Simulation summary

| compound | space group | system | functional | ionization potential (IP) [eV] |
|---|---|---|---|---|
| Ca₄AgAsSe₂ | #139 | (100) slab | r2SCAN+rVV10 | 4.2 |
| Na₂AgAs | #67 | (001) slab | r2SCAN+rVV10 | 3.7 |
| Al₂S₃ | #150 | (0001) slab | r2SCAN+rVV10 | 5.3 |
| Mg3Zn5Pt4O16 | P2 | (001) surface | r²SCAN | 5.7 |